Simulation summary

## the reaction MoO(C6H6)* → MoO* + C6H6* on Mo(110)
rev-vdW-DF2 results
remark: this method missed its lab check; the saddle has no imaginary mode on a rigid slab
reaction barrier measured from the adsorbed reactant: 0.62 eV

## reaction Ru(EtCp)(dmpd)* → Ru(EtCp)* + dmpd* on Ru(0001) precovered with 5.0 H per nm², 1.59 nm² cell, dmpd: 2,4-dimethylpentadienyl
rev-vdW-DF2 results
remark: this method missed its lab check on clean surfaces' barriers; the search may have missed a lower arrangement of the layer; DFT didn't follow the whole path
reaction barrier measured from the adsorbed reactant: 0.70 eV

## reaction RhO(MeCp)* → Rh(MeCp)* + O* on Rh(111)
r2SCAN+rVV10//rev-vdW-DF2 results
remark: the same calculation in rev-vdW-DF2 missed its lab check; the slab's lower magnetic state isn't used
reaction barrier measured from the adsorbed reactant: 0.16 eV